Q: What does r2SCAN give for a Ga atom (bonded to 4 O; to 5 O without the defect; 2.97 Å from the defect) at an O vacancy (charge +2; the missing O was bonded to 1 In and 2 Ga; nearest metals In at 2.1 Å, Ga at 2.2 Å, Ga at 2.4 Å, Ga at 3.0 Å and Ga at 3.7 Å) in amorphous In-Ga oxide (In:Ga = 1:2) (remark: such values missed their lab check; a learned potential made the glass; includes a lasting rearrangement of the glass)?
A: The quadrupole coupling C_Q of ⁷¹Ga is -16.4 MHz and the field-gradient asymmetry η is 0.64.

Task: estimate the r2SCAN result for a Ga atom (bonded to 4 O; 3.75 Å from the defect) at an O vacancy with one H 2.9 Å away (charge -1; as H on metal; the missing O was bonded to 4 Ga; the metals nearest to the vacant site are Ga at 1.4 Å, Ga at 1.5 Å, Ga at 2.4 Å, Ga at 3.5 Å and Ga at 3.8 Å) in amorphous In-Ga mixed oxide with a molar In-to-Ga ratio of 1:5 (remark: such values missed their lab check; a learned potential made the glass; metals trap two of the electrons, and in HSE06 such forms are almost never as stable as charge +1).
Answer: quadrupole coupling C_Q of ⁷¹Ga 32.0 MHz and field-gradient asymmetry η 0.39

Task: estimate the r2SCAN with semicore states result for a Ga atom (bonded to 4 O at 1.83 to 1.88 Å) in amorphous Ga-Zn oxide (Ga:Zn = 2:1) (defect-free, quenched sample 6) (remark: such values missed their lab check; a learned potential made the glass).
Answer: quadrupole coupling C_Q of ⁷¹Ga -23.4 MHz

Task: estimate the r2SCAN result for a Ga atom (bonded to 5 O; 3.95 Å from the defect) at an O vacancy (charge +2; the missing O was bonded to 1 In, 1 Ga and 1 Zn; nearest metals Zn at 2.3 Å, In at 2.4 Å, Ga at 2.6 Å, In at 3.0 Å and In at 3.2 Å) in amorphous multicomponent oxide with In, Ga and Zn cations in a mole ratio of 2:3:1 (remark: such values missed their lab check; a learned potential made the glass; includes a lasting rearrangement of the glass).
Answer: quadrupole coupling C_Q of ⁷¹Ga -26.1 MHz and field-gradient asymmetry η 0.26

Q: What does r2SCAN give for a Ga atom (bonded to 4 O; to 5 O without the defect; 2.28 Å from the defect) at an O vacancy (charge 0; the missing O was bonded to 3 Ga; nearest metals Ga at 1.5 Å, Ga at 1.6 Å, Ga at 2.3 Å, Ga at 3.4 Å and Ga at 3.4 Å) in amorphous Ga-Zn mixed oxide with a molar Ga-to-Zn ratio of 5:1 (remark: such values missed their lab check; a learned potential made the glass)?
A: The quadrupole coupling C_Q of ⁷¹Ga is -15.8 MHz and the field-gradient asymmetry η is 0.67.

Task: estimate the r2SCAN result for a Ga atom (bonded to 5 O; 2.53 Å from the defect) at interstitial H (charge -1; as a hydroxyl; nearest metals Ga at 2.4 Å, Ga at 2.5 Å, Ga at 2.7 Å, Ga at 3.3 Å and Ga at 3.3 Å) in amorphous Ga2O3 (a-Ga2O3) (remark: such values missed their lab check; a learned potential made the glass; metals trap two of the electrons; includes a lasting rearrangement of the glass).
Answer: quadrupole coupling C_Q of ⁷¹Ga -16.7 MHz and field-gradient asymmetry η 0.27

Task: estimate the r2SCAN with semicore states result for a Ga atom (bonded to 4 O at 1.78 to 1.94 Å) in amorphous multicomponent oxide with In, Ga and Zn cations in a mole ratio of 1:4:1 (pristine, quenched model 6) (remark: such values missed their lab check; a learned potential made the glass).
Answer: quadrupole coupling C_Q of ⁷¹Ga 26.5 MHz

Task: estimate the LAK on r2SCAN geometries result for a Ga atom (neighbours O at 1.84, 1.85 and 1.93 Å; H at 1.71 Å; nearest metal Ga at 2.86 Å; 1.71 Å from the defect) at an O vacancy holding two H (charge +2; as one H on metal and a hydroxyl; the missing O was bonded to 2 Ga and 1 Zn; nearest metals Ga at 1.9 Å, Ga at 1.9 Å, Ga at 3.5 Å, Zn at 3.8 Å and Ga at 3.8 Å) in amorphous Ga-Zn oxide (Ga:Zn = 1:1) (remark: such values missed their lab check; a learned potential made the glass; includes a lasting rearrangement of the glass).
Answer: quadrupole coupling C_Q of ⁷¹Ga -21.7 MHz and field-gradient asymmetry η 0.63

Task: estimate the HSE06 on r2SCAN geometries result for a Ga atom (bonded to 5 O; to 4 O without the defect; 3.84 Å from the defect) at an O vacancy (charge +2; the missing O was bonded to 1 In, 2 Ga and 1 Zn; nearest metals In at 2.2 Å, Ga at 2.3 Å, Ga at 2.3 Å, Zn at 2.4 Å and Ga at 3.2 Å) in amorphous multicomponent oxide with In, Ga and Zn cations in a mole ratio of 1:2:1 (remark: such values missed their lab check; a learned potential made the glass; includes a lasting rearrangement of the glass).
Answer: quadrupole coupling C_Q of ⁷¹Ga -7.5 MHz